First-principles data

Sc2CF2 (P-3m1, No. 164) by rVV10 => wavenumber of the lowest-lying optical phonon at the Brillouin zone centre (negative if imaginary) 178.7 cm^-1
RuCoCu2Al6 (P3m1) by MACE-MPA-0 (machine-learned potential) => wavenumber of the lowest-lying optical phonon at the Brillouin zone centre (negative if imaginary) 92.75 cm^-1